When the dipolar dissociation (DD) channel e⁻ + TaOCl3 → Cl⁻ + [TaOCl2]⁺ + e⁻ (gas phase) is calculated with r²SCAN-D4//ωB97X-D3(BJ) (remark: not checked against measurements), the thermochemical onset at 0 K is 10.00 eV.

We ran B2GP-PLYP-D3(BJ)//ωB97X-D3(BJ) on the gas-phase dissociative ionization e⁻ + 1-C4F8 → CF3CFCFCF2 + F⁺ + 2 e⁻ (parent molecule: octafluoro-1-butene) (remark: this method's mean absolute error is over its lab check's limit) and found that its thermochemical onset at 0 K is 21.84 eV.